- Nd3UO6Cl3 (P63/m), at 600 K: DFT-r2SCAN median speed (heat carriers along the best direction) 2.0 km/s, median lifetime (heat carriers along the best direction) 1.4 ps